Calculations on an O atom (bonded to 2 In, 1 Ga and 1 Zn at 1.87 to 2.29 Å) in InGaZnO4 (amorphous, quench rate = 3 K/ps) (undefected host, quenched structure no. 8) with r2SCAN with semicore states (remark: such values missed their lab check; a learned potential made the glass) yield a C_Q (e²qQ/h) of ¹⁷O of -2.12 MHz.